## α-cristobalite SiO2(101) with 4.9 single silanols per nm², Mo atom (in C8H19MoN2S; bonded to 2 N and S, and to O of the surface) of the adsorbed product of the step O-Mo(NtBu)2(NMe2)* + H2S → O-Mo(NtBu)2(SH)* + HNMe2 (earlier: Mo(NtBu)2(NMe2)2 binds at O-H and loses NMe2 as HNMe2), coverage 0.61 per nm²
r²SCAN+rVV10 results
remark: the product may have lower forms
shortest Mo-N bond distance: 1.73 Å
longest Mo–N bond length: 1.74 Å
d_Mo-S: 2.37 Å
molybdenum–oxygen bond distance to the surface: 1.91 Å
vertical offset Δz from the highest non-H atom of the pre-adsorption surface: 1.5 Å